Simulation summary

Calculations on an ultrathin sheet of antimony(III) sulfide (space group R-3m, #166) (1L) with r2SCAN+D3(BJ) yield an electron affinity of 4.98 eV.
Calculations on the (11-20) surface of rhombohedral CsGeBr3 (space group R3m) (12.0 Å film) with GGA-PBE yield an electron affinity of 3.47 eV.
Calculations on the zinc silicon nitride (11-20) surface (space group P3m1, #156) (t_film = 7.7 Å) with r2SCAN+D3(BJ) yield an electron affinity of 3.84 eV.
With HSEsol, we obtain for the (100) surface of rutile TiO2 (space group P42/mnm) (11.5 Å film) an electron affinity of 5.13 eV. Experiment gives TiO2 (rutile, P42/mnm) an electron affinity of 3.9 eV (approximate).
Calculations on a sheet of B6PN5 with GGA-PBEsol yield an electron affinity of 2.13 eV.
With PBE+D3, we obtain for the ordered AlP0.5As0.5 (11-20) surface (space group R3m, #160) (t_film = 3.9 Å) an electron affinity of 3.70 eV.
Calculations on the ordered Si0.5Sn0.5 (11-20) surface (space group P3m1, #156) (film thickness: 6.4 Å, termination: H) with r²SCAN yield an electron affinity of 3.19 eV.
Calculations on the (110) surface of 3C-SiC (space group F-43m) (7.7 Å film, hydrogen-capped) with PBEsol+D3(BJ) yield an electron affinity of 3.15 eV.